DFT results

a-HfO2 surface, no adsorbates, ligand transfer O* + BF3 → O-BF2* + F*, which hands F to a top Hf atom (originally bonded to 5 O), 1.19 nm² cell | r²SCAN+rVV10 (remark: one patch of a glass that a learned potential made) | length of the new F-Hf bond in the product 1.91 Å | length of the new B-O bond in the product 1.35 Å